* Y4Ga3Si in Cm: GGA-PBEsol (remark: doubtful: it relaxed to a cell whose proportions differ from the given one's by over 8%) average DOS within approximately ±0.4 eV of the Fermi level 0.730 states/eV per atom, isotropic shear modulus μ (Hill approximation) 53.53 GPa, VRH-averaged elastic modulus E 130.9 GPa, maximum zone-centre vibrational frequency of the computational cell 292.6 cm-1, alloy formation enthalpy from the Cmcm parent compounds YGa and YSi -10.96 meV atom⁻¹, ν (Hill average) 0.223